We ran r2SCAN on a Ga atom (bonded to 5 O; 3.57 Å from the defect) at an O vacancy holding one H (charge -1; as H on metal; the missing O was bonded to 2 Ga and 1 Zn; nearest metals Ga at 1.6 Å, Ga at 1.6 Å, Zn at 2.3 Å, Ga at 2.9 Å and Ga at 3.1 Å) in amorphous gallium-zinc oxide (5:1 Ga:Zn) (remark: such values missed their lab check; a learned potential made the glass; metals trap two of the electrons; the sign means little, as η is near 1) and found that its gallium-71 quadrupolar coupling C_Q is 11.1 MHz and its EFG tensor asymmetry is 0.94.

We ran LAK on r²SCAN geometries on a Ga atom (neighbours O at 1.77, 1.83, 1.85 and 2.10 Å; nearest metal Ga at 2.79 Å; 2.94 Å from the defect) at an O vacancy (charge +2; the missing O was bonded to 3 Ga; nearest metals Ga at 2.3 Å, Ga at 2.3 Å, Ga at 2.9 Å, Zn at 3.0 Å and Ga at 3.0 Å) in amorphous In-Ga-Zn oxide (In:Ga:Zn = 1:4:1) (remark: such values missed their lab check; a learned potential made the glass; includes a lasting rearrangement of the glass) and found that its gallium-71 quadrupolar coupling C_Q is 35.4 MHz and its EFG tensor asymmetry is 0.74.

We ran LAK on r²SCAN geometries on a Ga atom (bonded to 4 O; 2.96 Å from the defect) at interstitial H (charge +1; as a hydroxyl; nearest metals Ga at 2.4 Å, Ga at 2.5 Å, Ga at 2.7 Å, Ga at 3.0 Å and Ga at 3.5 Å) in amorphous Ga2O3 (remark: such values missed their lab check; a learned potential made the glass; includes a lasting rearrangement of the glass; the sign means little, as η is near 1) and found that its gallium-71 quadrupolar coupling C_Q is 18.7 MHz.

We ran LAK on r²SCAN geometries on a Ga atom (bonded to 4 O; 3.68 Å from the defect) at interstitial H (charge +1; as a hydroxyl; nearest metals Ga at 2.3 Å, Ga at 2.6 Å, Ga at 2.7 Å, Ga at 3.1 Å and Ga at 3.3 Å) in amorphous gallium-zinc oxide (2:1 Ga:Zn) (remark: such values missed their lab check; a learned potential made the glass; includes a lasting rearrangement of the glass) and found that its gallium-71 quadrupolar coupling C_Q is -11.7 MHz.

When a Ga atom (bonded to 4 O; 3.41 Å from the defect) at an O vacancy with two H 3.9 and 4.1 Å away (charge 0; as two H on metals; the missing O was bonded to 3 Ga; the metals nearest to the vacant site are Ga at 2.1 Å, Ga at 2.1 Å, Ga at 2.8 Å, Ga at 2.9 Å and Ga at 2.9 Å) in amorphous indium-gallium oxide (1:5 In:Ga) is calculated with LAK on r²SCAN geometries (remark: such values missed their lab check; a learned potential made the glass; includes a lasting rearrangement of the glass), the gallium-71 quadrupolar coupling C_Q is -23.5 MHz.

We ran HSE06 on r²SCAN geometries on a Ga atom (bonded to 3 O and 1 H; to 4 O without the defect; 1.79 Å from the defect) at an O vacancy holding one H (charge +1; as H on metal; the missing O was bonded to 2 In and 2 Ga; nearest metals Ga at 1.8 Å, Ga at 2.1 Å, In at 2.5 Å, In at 2.6 Å and In at 3.6 Å) in In-Ga-Zn oxide (amorphous, 3:2:1 metal atomic ratio) (remark: such values missed their lab check; a learned potential made the glass) and found that its gallium-71 quadrupolar coupling C_Q is -38.3 MHz.

We ran LAK on r²SCAN geometries on a Ga atom (bonded to 4 O; 3.50 Å from the defect) at interstitial H (charge -1; as H on metal; nearest metals Ga at 1.6 Å, Ga at 2.7 Å, Zn at 2.7 Å, Zn at 3.0 Å and Zn at 3.3 Å) in amorphous In-Ga-Zn oxide (In:Ga:Zn = 1:2:1) (remark: such values missed their lab check; a learned potential made the glass; usually not the lowest form at this charge) and found that its gallium-71 quadrupolar coupling C_Q is -21.3 MHz.